Formula, Symmetry, Functional, Remark, Result
ordered Cd0.5Zn0.5O, P4/nmm, LDA, doubtful: it includes the strain energy of another functional's geometry, ΔHf -0.93 eV per atom
RbCuVN2, P-4m2, LDA, -, average DOS within approximately ±0.2 eV of the Fermi level 0.504 states/eV per atom; highest spin moment of any atom 0.011 μ_B; DOS spin polarization near EF 7.39 %